compound; theory; shortest cobalt-cobalt bond from adsorbate to surface [Å]; d(C_ads–Co_surf), shortest [Å]; length of the longest Co-C bond within the adsorbed species [Å]; longest C–C bond in the adsorbed species [Å]; d_C–O of the adsorbed species [Å]
Co(CH2CHCH2)(CO) adsorbed on the Co (0001) facet; rev-vdW-DF2; 2.23; 1.91; 1.96; 1.47; 1.22